Simulation summary

When Nb3Sb2 [R-3m, No. 166] is calculated with DFT (PBEsol), the lowest ω_opt(Γ) (< 0 if imaginary) is 58.48 cm⁻¹.